When the (0001) face of sapphire (alumina) (4.4 Å film) is calculated with DFT (PBE), the mean NN distance is 1.748 Å, the film thickness (nucleus to nucleus) is 2.780 Å and the shortest interatomic contact is 1.711 Å.
We ran DFT (PBEsol) on the (1 1 0) IrSn2 surface in Fm-3m, no. 225 (9.0 Å film) and found that its mean NN distance is 2.694 Å, its film thickness (nucleus to nucleus) is 6.856 Å and its shortest interatomic contact is 2.646 Å.
When the (0 0 1) face of TiSe (titanium monoselenide) in Pnma, no. 62 (6.2 Å film) is calculated with DFT (PBEsol), the mean NN distance is 2.525 Å, the film thickness (nucleus to nucleus) is 5.114 Å and the shortest interatomic contact is 2.507 Å.
We ran r2SCAN meta-GGA on the (0 0 1) face of Li2TiF6 (lithium hexafluorotitanate) in P42/mnm, no. 136 (4.5 Å film) and found that its mean NN distance is 1.878 Å, its film thickness (nucleus to nucleus) is 2.660 Å and its shortest interatomic contact is 1.872 Å.
We ran DFT-LDA on the (1 1 0) NaCl-type hafnium carbide surface (6.5 Å film) and found that its mean NN distance is 2.146 Å, its film thickness (nucleus to nucleus) is 4.624 Å and its shortest interatomic contact is 2.137 Å.
When the (1 1 0) LiAg2Cd surface in Fm-3m, no. 225 (4.6 Å film) is calculated with DFT (PBEsol), the mean NN distance is 2.795 Å, the film thickness (nucleus to nucleus) is 3.105 Å and the shortest interatomic contact is 2.788 Å.
We ran DFT (PBE) on the (1 1 0) LaSO surface in Cmce, no. 64 (5.4 Å film) and found that its mean NN distance is 2.166 Å, its film thickness (nucleus to nucleus) is 4.537 Å and its shortest interatomic contact is 2.124 Å.
We ran DFT (PBE) on the (1 0 0) PdNiSi2 surface in Pmn21, no. 31 (5.1 Å film) and found that its mean NN distance is 2.301 Å, its film thickness (nucleus to nucleus) is 3.440 Å and its shortest interatomic contact is 2.250 Å.